Computed values

Task: estimate the PBEsol result for the neutral cobalt vacancy (VCo) (site 1 of 2) in Bi1 Co2 Mg1 O6 (R3, no. 146) (40 atoms per supercell).
Answer: density of states within about 0.4 eV of the Fermi level 0.472 states/eV per atom

Q: What does PBEsol give for a boron-for-germanium substitution (BGe) (4-fold site) in Ge4 Ni1 Pt3 Ti4 (P$\bar{4}$m2, no. 115) (with 12.5% boron)?
A: The calculated widest gap near the Fermi level is 0.648 eV and the calculated gap between filled and empty levels is 0.000 eV.

Q: What does optPBE-vdW give for Hf1 Se2 Te4 Ti1 Zr1 (Cm, no. 8)?
A: The calculated band gap is 0.0 eV.

Q: What does r2SCAN give for Ta3NbS8 (R-3m) (remark: doubtful: it includes the strain energy of another functional's geometry)?
A: The energy of formation is -1.2 eV per atom.

Q: What does PBEsol give for a selenium-for-niobium substitution (SeNb) in Ba3 Nb2 O9 Sr1 (P$\bar{3}$m1, no. 164) (1 in every 4 substituted)?
A: The net spin moment of the cell is 1 μB and the largest spin moment on one atom is 0.161 μB.

Task: estimate the SOGGA result for Ca2 Cl2 Ni1 O10 Te4 (P$\bar{1}$, no. 2).
Answer: largest spin moment on one atom 1.506 μB

Q: What does r2SCAN give for RhCoNiAl3 (P4mm) (remark: doubtful: it includes the strain energy of another functional's geometry)?
A: The energy of formation is -0.8 eV per atom.

Task: estimate the HSE06 result for Al2 As1 Ga4 P5 (P1, no. 1).
Answer: volume 21 Å³ per atom

Task: estimate the PBEsol result for the (100) face of As1 Er1 P1 Pd1 (P4/nmm, no. 129) (film 3.9 angstroms in thickness).
Answer: surface energy 1.0 J/m²

Task: estimate the LDA result for LiPd2 (Fd-3m).
Answer: density of states within about 0.4 eV of the Fermi level 0.451 states/eV per atom

Q: What does PBEsol give for a (110) thin film of Au1 Ga1 Zn2 (approximately 7 Å thick, with Ni on the outermost Au sites)?
A: The work function is 4.5 eV.

Q: What does r2SCAN give for the (11$\bar{2}$0) face of S2 Se1 Y4 (R$\bar{3}$m, no. 166) (film 9.6 angstroms in thickness)?
A: The density of states within about 0.2 eV of the Fermi level is 0.724 states/eV per atom.

Task: estimate the HSE06 result for neutral hydrogen at an interstitial site ($\mathrm{H_{i}}$) in Mo2 Pt1 Ti3 (P4/mmm, no. 123) (24-atom supercell, referenced to the pure elements) (remark: doubtful: it includes the strain energy of another functional's geometry).
Answer: defect formation energy -0.6 eV

Task: estimate the r2SCAN+rVV10 result for Co2 Fe2 Mo1 (P$\bar{1}$, no. 2).
Answer: density of states within about 0.4 eV of the Fermi level 0.715 states/eV per atom, spin polarisation near the Fermi level -19.98 % and largest spin moment on one atom 2.824 μB

Task: estimate the PBEsol+DMFT result for TaV2Ni6Zn3 (Cmmm).
Answer: largest lasting moment of a d shell in the paramagnet 0.343 μB, largest instantaneous moment of a d shell 1.919 μB and mass enhancement of the quasiparticles 1.365

Q: What does PET-OMAD-S (machine-learned potential) give for Lu2 Te3 (Fddd, no. 70)?
A: The volume is 31 Å³ per atom.